DFT results

## BaRuP (P4/nmm), (101) surface, 3.7 Å film
hybrid DFT (HSE06) results
electron work function: 3.51 eV

## (100) GdRbTe4 surface (P4/nbm), 6.8 Å film
DFT-PBEsol results
ionization energy: 4.82 eV

## HgRbCsF6 (P3m1), neutral Cs(i), 27-atom cell
r²SCAN+D4 results
DOS within ~0.4 eV of E_F: 0.564 states/eV per atom

## RhIr2W (Amm2), Au(Ir) (site 2 of 3), 1 in 16
r²SCAN+SOC results
DOS within ~0.4 eV of E_F: 0.617 states/eV per atom

## ScHf3Al8 (P3m1), neutral Al vacancy (site 2 of 4), 36-atom cell
DFT (r2SCAN) results
average outward movement of the atoms coordinating the defect site: -0.148 Å
maximum displacement of a host atom from its unrelaxed position: 0.169 Å

## (001) FeTeO3F surface (P2_1/c), 12.3 Å film
DFT-PBEsol results
remark: not the ground state
surface energy: 1.08 J/m2

## AlGa2In3Sb6 (P-4m2)
DFT (r2SCAN) results
cell length a: 4.489 Å
c-axis lattice parameter: 19.07 Å

## α-lithia, Si(O), 1 in 16
r²SCANh results
calculated highest occupied to lowest unoccupied eigenvalue gap: 0.000 eV
total spin magnetic moment of the cell: 2 μ_B
largest local magnetic moment (spin contribution): 0.520 μ_B

## Na4OI2 (I4/mmm), (100) surface, 11.6 Å film
optB86b-vdW results
remark: doubtful: it includes the strain energy of another functional's geometry
surface energy: 0.37 J/m2

## TaKS5 (P2_1/c), neutral V(S) (site 5 of 10), 56-atom cell
TM results
calculated widest gap in the density of states around E_F: 1.272 eV
calculated highest occupied to lowest unoccupied eigenvalue gap: 1.272 eV

## FeIr2Pd (R-3m), (11-20) surface, 8.1 Å film
TM results
electron work function: 4.71 eV

## MgHN (Ama2), (110) surface, 7.0 Å film
WC results
electron affinity (EA): 2.49 eV

## ScSbS3 (P2_1/m)
rVV10 results
heat of formation: -1.21 eV/atom

## Y6PtIn2 (P-62m), neutral O interstitial, 27-atom cell, from the pure elements
hybrid DFT (HSE06) results
remark: doubtful: it includes the strain energy of another functional's geometry
formation enthalpy: -5.87 eV

## Ga3Zn2AuY3 (P-62m)
DFT (LDA) results
remark: doubtful: it includes the strain energy of another functional's geometry
heat of formation: -0.65 eV/atom

## Mg2GeO4 (Fd-3m), Cu substituting for Ge, 12.5% Cu
PBEsol+U results
total spin magnetic moment of the cell: 2.998 μ_B
largest local magnetic moment (spin contribution): 0.980 μ_B

## CePtBi (F-43m), Co substituting for Pt, 1 in 8
DFT-PBEsol results
cell length a: 6.722 Å
mean dopant-site bond length (CN = 8): 2.833 Å
volume change per atom: -1.779 %

## Hf2PtSe3Te3 (Cm)
DFT (LDA) results
remark: doubtful: it includes the strain energy of another functional's geometry
heat of formation: -0.79 eV/atom

## ScBiS3 (P21/m), (100) surface, 12.2 Å film
optB86b-vdW results
electron affinity (EA): 5.90 eV

## stannite Cu2ZnGeS4 (I-42m), C substituting for Zn, 1 in 5
MS0 results
remark: doubtful: it includes the strain energy of another functional's geometry
substitution energy: 6.72 eV

## Ir2FeTi3 (P4/mmm)
vdW-DF results
remark: doubtful: it includes the strain energy of another functional's geometry
heat of formation: -0.71 eV/atom

## (100) VYGe surface (P4/nmm), 9.6 Å film
DFT (LDA) results
DOS within ~0.2 eV of E_F: 1.165 states/eV per atom
largest local magnetic moment (spin contribution): 0.000 μ_B

## AlMn3B4 (Pmmm), neutral V(B) (3-fold site), 32-atom cell
DFT (r2SCAN) results
DOS within ~0.4 eV of E_F: 0.547 states/eV per atom
spin polarisation of the electronic states near the Fermi level: -12.71 %

## (001) Cu3Pt2 surface (P4_2/m), 7.6 Å film
PET-OMAD-S (machine-learned potential) results
surface energy: 1.96 J/m2

## Ca3Pd2As4 (C2/m), (110) surface, 8.1 Å film
hybrid DFT (HSE06) results
remark: doubtful: it includes the strain energy of another functional's geometry
surface energy: 0.74 J/m2

## In2NiIrMg4 (P-6m2), Al(Mg) (next to 3 In, 3 Ir, 4 Mg and 1 Ni), 6.25% Al
hybrid DFT (HSE06) results
DOS within ~0.4 eV of E_F: 0.367 states/eV per atom

## Rh9HfSc2 (P4/mmm), Lu(Sc), 1 in 8
r²SCAN+SOC results
remark: doubtful: it includes the strain energy of another functional's geometry
substitution energy: 0.27 eV

## La2Ni4InGa3 (P-4m2), neutral Ga-on-Ni antisite (site 2 of 3), 30-atom cell
DFT (LDA) results
DOS within ~0.4 eV of E_F: 0.734 states/eV per atom

## Ni3Rh3Nb2 (Pmmm), neutral O(i), 32-atom cell
DFT (r2SCAN) results
maximum displacement of a host atom from its unrelaxed position: 0.113 Å

## (10-10) discandium carbide surface (P-3m1), 11.4 Å film
SevenNet-l3i5 (machine-learned potential) results
surface energy: 1.12 J/m2

## two-layer pseudowollastonite (calcium metasilicate) (C2/c), Sb(Ca) (site 2 of 2), 1 in 6
DFT-PBEsol results
total spin magnetic moment of the cell: 1 μ_B
largest local magnetic moment (spin contribution): 0.169 μ_B

## ordered AgCl0.5Br0.5 (Fmm2)
N12-SX results
calculated smallest valence-to-conduction band gap at the same k-point: 2.478 eV